HSE06 predicts that orthorhombic LaZnAl(110) (Pnma, #62) (film 7.9 angstroms in thickness) (remark: doubtful: it includes the strain energy of another functional's geometry) has a surface energy σ of 1.34 J m⁻².
HSE06 gives trigonal Ba5Cr5O14 (P-3m1, #164) (remark: not the ground state; doubtful) a computed maximum bandgap in the neighbourhood of the Fermi energy of 1.785 eV.
r²SCAN predicts that the (110) surface of CoNiCu (P4mm) (6.9 Å film) has a net spin moment of 0.86 Bohr magnetons per atom.
r2SCAN+D4 predicts that BaS3 (Aea2) has a ΔEf of -1.35 eV atom⁻¹.
HSEsol predicts that rhombohedral Cd5ZnTe6 (R3, #146) has a computed maximum bandgap in the neighbourhood of the Fermi energy of 1.478 eV and a computed gap between the highest occupied and lowest unoccupied levels of 1.478 eV.
r2SCAN+rVV10 gives an isolated sheet of monoclinic NaAlP2Se6 (C2, #5) (N = 3 layers) an IP of 6.32 eV.
PET-OMAD-S (machine-learned potential) gives Cd-site Ag in orthorhombic CdZn2S3 (Imm2, #44) (site fraction 1/5) an energy of substitution of 1.59 eV.
r²SCAN gives Al-site In in tetragonal Ta2AuAl (P4/mmm, #123) (site fraction 1/8) a unit-cell edge length a of 2.872 angstrom, a unit-cell parameter c of 8.251 angstrom, an average bond length at the dopant site (12 nearest neighbors) of 2.888 angstrom and a change in cell volume per atom of 1.188 %.
BEEF-vdW gives a neutral Y vacancy in YZnGa2 (P4/mmm) (32-atom cell, from the pure elements) (remark: doubtful: it includes the strain energy of another functional's geometry) a defect formation energy of 2.76 eV.
r²SCAN gives tetragonal La2AsTe(110) (P4/mmm, #123) (film 6.3 angstroms in thickness) an average distance from each atom to its closest neighbor of 3.057 angstrom, a separation of the film's two opposite outermost atomic planes of 3.821 angstrom and a shortest interatomic contact of 2.922 angstrom.
r²SCAN predicts that Pt2NiAl3 (R3m) has a D(E) averaged from about 0.4 eV below to about 0.4 eV above EF of 0.476 states/eV per atom.
HSE06 gives tetragonal RhPt (I4_1/amd, #141) a D(E) averaged from about 0.4 eV below to about 0.4 eV above EF of 1.185 states/eV per atom.
PBEsol+D3(BJ) predicts that monoclinic GaAlSSe2 (Cc, #9) has a computed direct gap Eg,dir of 2.203 eV.
HSE03 gives monoclinic CaLaCuTe3(010) (P2_1/m, #11) (film 8.6 angstroms in thickness) a computed direct gap Eg,dir of 1.898 eV.
MGGAC predicts that hexagonal HfWRuC (P-6m2, #187) has a D(E) averaged from about 0.4 eV below to about 0.4 eV above EF of 0.505 states/eV per atom.
HSE06 predicts that rhombohedral Pt2Sn5(10-11) (R-3m, #166) (film 3.9 angstroms in thickness) has a D(E) averaged from about 0.2 eV below to about 0.2 eV above EF of 0.427 states/eV per atom.
r²SCAN predicts that tetragonal Ba4Sr4Ca5 (I4/m, #87) has a volume per atom of 54.1 Å³/atom.
HSE06 gives Br-site I (4-fold site) in tetragonal CsLi2Br3 (P-4m2, #115) (site fraction 1/24) an energy of substitution of 0.65 eV.
r2SCAN+D3(BJ)-ATM gives C-site B (site 2 of 3) in trigonal GeSi5C5Sn (P3, #143) (site fraction 1/30) (remark: doubtful: the moment doesn't fit the electron count, so bands are partly filled on this k-mesh) a net spin magnetisation per cell of 0.555 Bohr magnetons and a max. atomic spin moment ms of 0.084 Bohr magnetons.
LDA predicts that a slab cut parallel to the (100) plane of KAgF5 (thickness ≈ 13 Å, indices referred to the ordered cell, Br substituted for the outermost F) has a workfunction of 7.44 eV.
HSE06 predicts that a neutral Ba vacancy (site 3 of 3) in Ba4SeTe3 (Pmmm) (32-atom cell) has a computed maximum bandgap in the neighbourhood of the Fermi energy of 2.117 eV and a max. atomic spin moment ms of 0.274 Bohr magnetons.
HSE06 gives tetragonal BaHAt(100) (P4/nmm, #129) (film 11.8 angstroms in thickness) an electron affinity (EA) of 1.46 eV.
PET-MAD-S 1.6 (machine-learned potential) predicts that the (001) surface of Nb2VC2 (C2/m) (16.5 Å film) has a surface energy σ of 2.76 J m⁻².
WC gives cubic AuInSb(110) (F-43m, #216) (film 11.8 angstroms in thickness) a D(E) averaged from about 0.2 eV below to about 0.2 eV above EF of 0.550 states/eV per atom.